Simulation summary

Within r2SCAN+rVV10, KYSiSe4 (C2/m) is found to have a V/N of 31.0 Å³ per atom.
Within r²SCAN, HfH3 (Fm-3m) is found to have a formation energy per atom of -0.16 eV atom⁻¹.
Within G₀W₀@r2SCAN, before the exciton, Ba2MgB6O12 (R-3) is found to have a calculated G₀W₀ quasiparticle gap (excitonic effects neglected) of 8.55 eV.
Within GGA-PBE, MgNiAl2 (Cmcm) is found to have a V/N of 15.9 Å³ per atom.
Fr2CdNiF6 (P6_3/mmc) was studied in r2SCAN+U (remark: the magnetic order is undecided), where its maximum magnetic moment on an individual atom equals 1.75 μ_B, its volume magnetization μ0M equals 0.00 T and its FM stabilisation energy against the most favourable competing order equals 0.0 meV per magnetic atom.
Within r2SCANh, BaZn(CO3)2 (I-42d) is found to have a formation energy per atom of -2.00 eV atom⁻¹.
Within r²SCAN, CsHgGaSn (Pnma) is found to have a formation energy per atom of -0.18 eV atom⁻¹.
Within r²SCAN, BaAl3 (Cmcm) is found to have a density ρ of 3.45 g/cm³, a cohesive energy per atom of 3.46 eV atom⁻¹ and a DOS at the Fermi level of 0.395 per eV per atom.
Within r2SCAN+U, K3CoO4 (I-42m) is found to have a formation energy per atom of -1.29 eV atom⁻¹.
CaMn2Cl6 (C2/m) was studied in r2SCAN+rVV10, where its maximum magnetic moment on an individual atom equals 4.45 μ_B, its volume magnetization μ0M equals 0.00 T and its FM stabilisation energy against the most favourable competing order equals -1 meV per magnetic atom.
Within r2SCAN+rVV10, Cs3W5S10F3 (P-1) is found to have a K0 of 37 GPa.
Within r²SCAN, ScFe4As2 (P4_2/mnm) is found to have a magnetic moment per atom of 1.49 μB/atom.